a-SiO2 (4.1 OH/nm²), C atom (in a molecule with no bond to the surface; bonded to 3 H and C) of intact adsorbed EtI, surface coverage 0.69 nm⁻² by r2SCAN on r2SCAN+rVV10 geometries (remark: one small patch, and a learned potential made the glass; the surface is metastable, as it has a lower form) -> ground-state partial charge on C from Bader analysis 0.00 e, QTAIM charge of C in the presence of the core hole, including the hole's charge -1.12 e, extra electrons in the adsorbate's Bader volumes with the core hole relative to the ground state (overestimate of charge transfer) 0.07